Calculations on AlRu2Ge (space group Pmma) with r2SCAN yield an imaginary dielectric function ε2 (interband only) at 3 eV of 15 and an imaginary dielectric function ε2 (interband only) at 5 eV of 6.8. Calculations on Ga2AuPd (space group P21/m) with r2SCAN yield an imaginary dielectric function ε2 (interband only) at 0.5 eV of 60, an imaginary dielectric function ε2 (interband only) at 0.75 eV of 39, an imaginary dielectric function ε2 (interband only) at 1 eV of 31, an imaginary dielectric function ε2 (interband only) at 1.25 eV of 23, an imaginary dielectric function ε2 (interband only) at 1.5 eV of 27 and an imaginary dielectric function ε2 (interband only) at 2 eV of 28. With r2SCAN+rVV10, we obtain for ordered Cs0.5Li0.5Te (space group I-42d) a V/N of 40 Å³/atom. Calculations on cotunnite-type EuCl2 with r2SCAN+rVV10 yield an average atomic basin volume of europium from Bader analysis of 19.7 Å^3 and an average atomic basin volume of chlorine from Bader analysis of 26.9 Å^3. With r2SCAN, we obtain for ordered Co3Ge0.5Si0.5 (space group P4/mmm) an unscreened Drude ħω_p of 5.99 eV, a minimum unscreened ħω_p over polarizations of 5.84 eV, an energy of the lowest-lying plasmon of 18.80 eV, a solar-weighted absorptance of an optically thick sample of 41 %, a daylight transmission at 10 nm thickness of 18 % and an energy width ΔE of the hyperbolic window of 0.00 eV. With HSE06, we obtain for NdPrCl6 (space group P-6) (remark: 4f levels left out) a calculated bandgap energy of 5.6 eV. With r2SCAN, we obtain for CsCe2(PO4)3 (space group R-3c) an average Cs Bader charge of 0.92 e, an average Ce Bader charge of 2.57 e, an average P Bader charge of 3.89 e and an average O Bader charge of -1.48 e. Calculations on Ru5V4Mg (space group P4/mmm) with r2SCAN yield an avg. Im ε_inter for λ from 800 to 2500 nm of 42.